Computed values

H diffusion along the coherent interface of Ir(111) with Ru(0001), matched at 1:1 surface cells, rotated by 0°, Ru strained by 0.5% and 0.5%
functional: RPBE
remark: the same calculation in r2SCAN missed its lab check; an idealized interface; the defect probably lies lower away from the interface
energy barrier for interstitial hydrogen migration parallel to [$\bar{1}$01]: 0.37 eV
energy barrier for interstitial hydrogen migration parallel to [1$\bar{2}$1]: 0.37 eV

gas-phase oxidative addition Cu(hfac) + SiH2Cl2 → Cu(SiH2Cl)(hfac)Cl, hfac: hexafluoroacetylacetonate
functional: r2SCAN-D4//ωB97X-D3(BJ)
remark: the same calculation in ωB97M-V missed its lab check on activation energies
enthalpy barrier at 298 K with respect to the free reactants on the triplet potential energy surface: 117.9 kJ mol⁻¹

argutite (GeO$_{2}$), Hg on the Ge site, charge -1, spin 1/2, about D2h symmetry, nucleus: O with 2 Ge at 1.83 to 1.85 Å and 1 Hg at 2.09 Å, 2.09 Å from the atom with the most spin, mean of 4 alike
functional: r2SCAN on HSE06 geometries
C$_{Q}$(¹⁷O): 8.45 MHz
site spin magnetisation (Voronoi-cell integration): 0.159 electrons

a-In–Ga–Zn–O with cation ratio In:Ga:Zn = 5:1:6, In atom (bonded to 5 O; 2.64 Å from the defect) at an O vacancy holding one H (charge -1; as H on metal; the missing O was bonded to 3 In and 1 Ga; nearest metals In at 2.2 Å, In at 2.6 Å, Ga at 2.7 Å, In at 2.8 Å and In at 3.3 Å)
functional: LAK on r2SCAN geometries
remark: such values missed their lab check, which had only other elements; a learned potential made the glass; it may ionize in a larger cell; metals trap two of the electrons, and in HSE06 such forms are almost never as stable as charge +1
¹¹⁵In quadrupolar coupling constant C_Q: -326 MHz

Al(CH$_{3}$)$_{3}$Cl adsorbate on Rh(100)
functional: rev-vdW-DF2
remark: this method missed its lab check
formation energy taking Al(s), CH$_{4}$(g), HCl(g) and H$_{2}$(g) as the reference states: -0.42 eV

pristine Cu(111), N atom (bonded to 2 C and Hf, and to Cu of the surface; one of 2 alike) of intact adsorbed Hf(NEtMe)4, surface coverage 0.67 nm⁻²
functional: PBEsol ΔSCF on r2SCAN+rVV10 geometries
remark: its lab check passed, but had no case like this
N 1s binding energy (referenced to the Fermi level, calibrated to one measured line): 398.26 eV

a Ga dangling bond (backed by three N) with Zn in place of the Ga near the interface of Al2SiO5 on GaN(0001), 0.8 Å into the GaN from interface 1, the Ga face, (0001), of GaN against Al2SiO5
functional: HISS
remark: one site in one model; shallow levels aren't counted
stable charge state for E$_{F}$ from E$_{V}$ to E$_{C}$ in GaN: 0.00 e

As on Ga's site with added H near the interface of Al2O3 on cation-terminated In0.5Ga0.5As(001), depth 3.1 Å in In$_{0.5}$Ga$_{0.5}$As from interface 1, upper cation-terminated In$_{0.5}$Ga$_{0.5}$As(001)/Al$_{2}$O$_{3}$ interface
functional: HSE06
remark: one site in one model; its depth differs with its charge
net spin polarization N↑ − N↓ in charge state 0: 1 μ_B
largest local magnetic moment by Hirshfeld analysis, on As, charge state 0: 0.19 μ_B

α-quartz SiO$_{2}$ (No. 154), B–P complex (B$_\text{Si}$–P$_\text{Si}$), N↑ − N↓ equivalent to 1 μB at q = -1 and 0 μB at q = -2, higher-lying local minimum at q = -2
functional: DD-r2SCAN
remark: one charge is never the lowest (negative U); the pair isn't bound at some charges; one vibration describes it poorly; such values missed their lab check
mean number of phonons emitted (Huang–Rhys factor) on relaxing in charge state -1 from the charge -2 geometry: 54
effective mode energy in charge state -1, one-dimensional -1/-2 configuration coordinate: 43 meV
mean number of phonons emitted (Huang–Rhys factor) on relaxing in charge state -2 from the charge -1 geometry: 84
effective mode energy in charge state -2, one-dimensional -1/-2 configuration coordinate: 27 meV
luminescence band width at 0 K for capture of a hole by the defect with charge -2: 0.68 eV

non-crystalline Ga-Zn oxide of metal composition Ga:Zn = 5:1, Ga atom (bonded to 5 O at 1.89 to 2.01 Å), quenched structure 4, no defects
functional: LAK on r2SCAN geometries
remark: such values missed their lab check; a learned potential made the glass
⁷¹Ga quadrupole coupling C_Q (eQV_zz/h): -16.9 MHz

cubic SiC (No. 216), N_Si at the C-core Lomer edge dislocation, Burgers vector 1/2⟨110⟩, line along ⟨110⟩, glide plane (001), core structure: 5/7 ring, one defect per 12.3 Å of line
functional: HSE06 on r2SCAN geometries
remark: the same calculation in r2SCAN missed its lab check in Si; the crystal between the cell's cores is strongly sheared
binding energy to the dislocation in charge state +1 (positive = attractive): 2.51 eV
binding energy to the dislocation in charge state 0 (positive = attractive): 2.62 eV

reaction IrCp(CO)2* → Ir(cyclo[CCHCHCHCH])(CO)2* + H* on Ir(211) precovered with 7.7 CO per nm², in-plane cell area 1.82 nm²
functional: rev-vdW-DF2
remark: this method missed its lab check on clean surfaces' barriers
E$_{a}$,app (from the gas-phase reactant): -2.02 eV
ΔΔE_TS (covered − clean, each vs. gas phase): 2.15 eV